Calculations on cubic AlCa3O (space group Pm-3m, #221) (under uniaxial strain of -0.5% in the [110] direction) with DFT-r2SCAN yield a lowest ω_opt(Γ) (< 0 if imaginary) of 149.0 cm^-1.